At the rev-vdW-DF2 level, monoclinic La2H2Te2SeS (Pm) (remark: doubtful: the cell and its end members may not have kept one structure) shows an E_mix (ref. LaHTeSe and LaHTeS, both Pm) of 19.11 meV/atom.